At the HSE06 on r2SCAN geometries level, SrF2 (strontium fluoride) (Fm-3m, no. 225) (fluorite-type structure, in shear on (111) along [11-2], other stresses relaxed) (remark: the same calculation in r2SCAN missed its lab check; in r2SCAN an instability sets in before the peak) shows an estimated ideal shear strength (ISS) at the peak strain from r2SCAN of 9.82 GPa.